Calculated properties

Task: estimate the DFT (r2SCAN) result for tetragonal Cu1 Ge2 La1 Mn1 (space group No. 119).
Answer: intraband plasma frequency 3.62 eV, √⟨v_F²⟩ 4.94 ×10⁵ m/s, product of electrical resistivity ρ and carrier mean free path λ 20.8 ×10⁻¹⁶ Ω m², minimum plasma frequency 3.56 eV, ħω_p (max) 3.73 eV and electrical resistivity times electron mean free path (ρ·λ) for transport along the best axis 17.0 ×10⁻¹⁶ Ω m²

Q: What does DFT (r2SCAN) give for tetragonal Fe3 V5 (space group No. 123)?
A: The intraband plasma frequency is 3.66 eV, the √⟨v_F²⟩ is 2.94 ×10⁵ m/s, the product of electrical resistivity ρ and carrier mean free path λ is 12.6 ×10⁻¹⁶ Ω m², the minimum plasma frequency is 2.36 eV, the ħω_p (max) is 4.16 eV and the electrical resistivity times electron mean free path (ρ·λ) for transport along the best axis is 9.72 ×10⁻¹⁶ Ω m².

Q: What does DFT (r2SCAN) give for monoclinic Ag1 Pd1 Y2 (space group No. 11)?
A: The intraband plasma frequency is 3.66 eV, the √⟨v_F²⟩ is 4.75 ×10⁵ m/s, the product of electrical resistivity ρ and carrier mean free path λ is 18.6 ×10⁻¹⁶ Ω m², the minimum plasma frequency is 3.03 eV, the ħω_p (max) is 4.07 eV and the electrical resistivity times electron mean free path (ρ·λ) for transport along the best axis is 15.4 ×10⁻¹⁶ Ω m².

Q: What does DFT (r2SCAN) give for orthorhombic B4 Rh1 Yb1 (space group No. 55)?
A: The intraband plasma frequency is 1.98 eV, the √⟨v_F²⟩ is 1.90 ×10⁵ m/s, the product of electrical resistivity ρ and carrier mean free path λ is 25.5 ×10⁻¹⁶ Ω m², the minimum plasma frequency is 1.77 eV, the ħω_p (max) is 2.18 eV and the electrical resistivity times electron mean free path (ρ·λ) for transport along the best axis is 21.1 ×10⁻¹⁶ Ω m².

Q: What does r2SCAN+rVV10 give for orthorhombic Ca3 Sb4 (space group No. 63)?
A: The intraband plasma frequency is 1.91 eV, the √⟨v_F²⟩ is 3.33 ×10⁵ m/s, the product of electrical resistivity ρ and carrier mean free path λ is 50.7 ×10⁻¹⁶ Ω m², the minimum plasma frequency is 1.36 eV, the ħω_p (max) is 2.29 eV and the electrical resistivity times electron mean free path (ρ·λ) for transport along the best axis is 38.8 ×10⁻¹⁶ Ω m².

Task: estimate the DFT (r2SCAN) result for monoclinic In2 La8 Pt1 (space group No. 12).
Answer: intraband plasma frequency 2.14 eV, √⟨v_F²⟩ 2.52 ×10⁵ m/s, product of electrical resistivity ρ and carrier mean free path λ 28.8 ×10⁻¹⁶ Ω m², minimum plasma frequency 1.74 eV, ħω_p (max) 2.35 eV and electrical resistivity times electron mean free path (ρ·λ) for transport along the best axis 24.7 ×10⁻¹⁶ Ω m²

Q: What does DFT (r2SCAN) give for orthorhombic Mn5 Rh1 (space group No. 38)?
A: The intraband plasma frequency is 2.70 eV, the √⟨v_F²⟩ is 2.60 ×10⁵ m/s, the product of electrical resistivity ρ and carrier mean free path λ is 19.3 ×10⁻¹⁶ Ω m², the minimum plasma frequency is 1.76 eV, the ħω_p (max) is 3.16 eV and the electrical resistivity times electron mean free path (ρ·λ) for transport along the best axis is 14.2 ×10⁻¹⁶ Ω m².

Q: What does DFT (r2SCAN) give for orthorhombic In1 Pd5 Sc6 (space group No. 71)?
A: The intraband plasma frequency is 4.64 eV, the √⟨v_F²⟩ is 4.83 ×10⁵ m/s, the product of electrical resistivity ρ and carrier mean free path λ is 11.8 ×10⁻¹⁶ Ω m², the minimum plasma frequency is 4.09 eV, the ħω_p (max) is 4.95 eV and the electrical resistivity times electron mean free path (ρ·λ) for transport along the best axis is 10.6 ×10⁻¹⁶ Ω m².

Q: What does DFT (r2SCAN) give for monoclinic Ag2 Ga8 Pd1 (space group No. 12)?
A: The intraband plasma frequency is 5.86 eV, the √⟨v_F²⟩ is 8.52 ×10⁵ m/s, the product of electrical resistivity ρ and carrier mean free path λ is 13.0 ×10⁻¹⁶ Ω m², the minimum plasma frequency is 4.93 eV, the ħω_p (max) is 6.59 eV and the electrical resistivity times electron mean free path (ρ·λ) for transport along the best axis is 10.6 ×10⁻¹⁶ Ω m².

Task: estimate the DFT (r2SCAN) result for tetragonal C1 Fe6 Zn2 (space group No. 123).
Answer: intraband plasma frequency 3.69 eV, √⟨v_F²⟩ 3.18 ×10⁵ m/s, product of electrical resistivity ρ and carrier mean free path λ 14.6 ×10⁻¹⁶ Ω m², minimum plasma frequency 2.97 eV, ħω_p (max) 4.00 eV and electrical resistivity times electron mean free path (ρ·λ) for transport along the best axis 12.7 ×10⁻¹⁶ Ω m²

Q: What does DFT (r2SCAN) give for orthorhombic Al1 B6 Cr4 (space group No. 65)?
A: The intraband plasma frequency is 2.73 eV, the √⟨v_F²⟩ is 3.00 ×10⁵ m/s, the product of electrical resistivity ρ and carrier mean free path λ is 21.3 ×10⁻¹⁶ Ω m², the minimum plasma frequency is 1.21 eV, the ħω_p (max) is 3.41 eV and the electrical resistivity times electron mean free path (ρ·λ) for transport along the best axis is 14.1 ×10⁻¹⁶ Ω m².

Q: What does DFT (r2SCAN) give for tetragonal Ag1 Rh1 Sc6 (space group No. 139)?
A: The intraband plasma frequency is 2.03 eV, the √⟨v_F²⟩ is 2.32 ×10⁵ m/s, the product of electrical resistivity ρ and carrier mean free path λ is 31.3 ×10⁻¹⁶ Ω m², the minimum plasma frequency is 0.89 eV, the ħω_p (max) is 2.41 eV and the electrical resistivity times electron mean free path (ρ·λ) for transport along the best axis is 23.1 ×10⁻¹⁶ Ω m².

Q: What does DFT (r2SCAN) give for tetragonal Ca2 Mg1 Rh2 (space group No. 127)?
A: The intraband plasma frequency is 3.14 eV, the √⟨v_F²⟩ is 5.08 ×10⁵ m/s, the product of electrical resistivity ρ and carrier mean free path λ is 26.5 ×10⁻¹⁶ Ω m², the minimum plasma frequency is 3.11 eV, the ħω_p (max) is 3.21 eV and the electrical resistivity times electron mean free path (ρ·λ) for transport along the best axis is 25.5 ×10⁻¹⁶ Ω m².

Task: estimate the DFT (r2SCAN) result for monoclinic Ag1 Au2 Zn4 (space group No. 11).
Answer: intraband plasma frequency 5.89 eV, √⟨v_F²⟩ 9.90 ×10⁵ m/s, product of electrical resistivity ρ and carrier mean free path λ 15.0 ×10⁻¹⁶ Ω m², minimum plasma frequency 5.23 eV, ħω_p (max) 6.64 eV and electrical resistivity times electron mean free path (ρ·λ) for transport along the best axis 13.0 ×10⁻¹⁶ Ω m²

Task: estimate the DFT (r2SCAN) result for tetragonal Al1 Mn1 Ru1 V1 (space group No. 99).
Answer: intraband plasma frequency 3.33 eV, √⟨v_F²⟩ 2.65 ×10⁵ m/s, product of electrical resistivity ρ and carrier mean free path λ 15.1 ×10⁻¹⁶ Ω m², minimum plasma frequency 1.59 eV, ħω_p (max) 3.92 eV and electrical resistivity times electron mean free path (ρ·λ) for transport along the best axis 11.3 ×10⁻¹⁶ Ω m²

Task: estimate the DFT (r2SCAN) result for tetragonal Al1 Ni5 Zn4 (space group No. 123).
Answer: intraband plasma frequency 5.81 eV, √⟨v_F²⟩ 6.26 ×10⁵ m/s, product of electrical resistivity ρ and carrier mean free path λ 10.5 ×10⁻¹⁶ Ω m², minimum plasma frequency 4.84 eV, ħω_p (max) 7.39 eV and electrical resistivity times electron mean free path (ρ·λ) for transport along the best axis 7.70 ×10⁻¹⁶ Ω m²